We ran EAM (force field) on AuPt₅ (No. 123) (at a pressure of 10 GPa) (remark: without LO-TO splitting) and found that its highest phonon wavenumber at q = 0 (without LO–TO splitting) is 167 cm-1.

We ran LDA+SOC on 1T-palladium ditelluride (+2% uniaxial strain parallel to [112̄0]) and found that its electronic density of states near the Fermi level (within about 0.2 eV) is 0.517 states/eV per atom and its ⟨vF⟩ is 5.793 10⁵ m/s.

We ran CHGNet 0.3.0 (machine-learned potential) on SnSi3 (R-3m) (-3% biaxial strain in the (0001) plane) and found that its average volume per atom is 23 Å³/atom.

When Al₂InP₃ (No. 119) (+2% biaxial strain parallel to (001)) is calculated with DFT (PBEsol), the average volume per atom is 22 Å³/atom.

We ran PBEsol+D3 on IF3 (Cmc21) (remark: doubtful) and found that its lowest optical-branch frequency at the BZ center (negative for an imaginary mode) is 67.30 cm-1.

When Nb3C2 (R3m) is calculated with DFT (PBEsol), the resistivity–mean free path product in the basal plane is 11.14 10⁻¹⁶ Ω m², the product of resistivity and electron mean free path along the c direction is 15.65 10⁻¹⁶ Ω m², the VRH Poisson's ratio is 0.313, the longitudinal sound speed in the polycrystalline material is 7.020 km/s, the speed of sound (shear waves, polycrystal) is 3.659 km/s and the Debye temperature derived from elastic moduli is 521.5 K.

When SrCaZrPbO6 (R3) is calculated with DFT (r2SCAN), the average volume per atom is 14 Å³/atom.

We ran rVV10 on InCaSCl (No. 160) and found that its average electron effective mass is 1.07 m_0.

We ran SevenNet-l3i5+D3(BJ) (machine-learned potential) on Hg₂Cd₃MgS₆ (No. 156) (+0.8% uniaxial strain parallel to [112̄0]) and found that its average volume per atom is 25 Å³/atom.

We ran Stillinger-Weber (force field) on Zn2SeTe (P3m1) (remark: without LO-TO splitting) and found that its highest phonon wavenumber at q = 0 (without LO–TO splitting) is 321 cm-1.

When Cr₂SrC₂ (No. 139) (+0.5% biaxial strain parallel to (001)) is calculated with DFT (r2SCAN), the magnetic moment is 0.8 μ_B/atom.

When Al₂ZrSi (No. 139) is calculated with PET-OMAD-S (machine-learned potential), the average volume per atom is 16 Å³/atom.

When gallium orthoarsenate (No. 82) is calculated with mBJ, the calculated VBM–CBM gap is 6.6 eV.

We ran PET-OMAD-S (machine-learned potential) on Pb₆Se₅Te (No. 12) and found that its average volume per atom is 29 Å³/atom.

We ran hybrid DFT (HSE06) on ZnBe₃S₃Se (No. 160) and found that its calculated direct gap Eg,dir is 3.776 eV.

We ran hybrid DFT (HSE06) on PtSnS (Pca21) and found that its average electron effective mass is 0.21 m_0.